Calculated properties

HSE06 ΔSCF on r2SCAN geometries gives the As_Ga-Se_As associate in zinc-blende gallium arsenide (F-43m, No. 216) (charge +1, atom: As with 3 As at 2.49 Å and 1 Se at 3.02 Å, part of the defect) (remark: such values missed their lab check; one k-point can split like atoms by about 0.3 eV) an As 3d BE shift vs. pristine crystal of 1.16 eV.